Calculated properties

Formula  Space group  Method  Result
antiperovskite Ho₃AlC  -  r2SCAN  Ho 5d orbital occupancy per atom 1.9; occupied Ho 5d band centre relative to EF -1.78 eV; Al 3p orbital occupancy per atom 2.6; occupied Al 3p band centre relative to EF -1.04 eV; C 2p orbital occupancy per atom 3.3; occupied C 2p band centre relative to EF -1.90 eV
Cu2 Mg1 Sr2  Immm  r2SCAN  Cu 3d orbital occupancy per atom 9.9; occupied Cu 3d band centre relative to EF -2.85 eV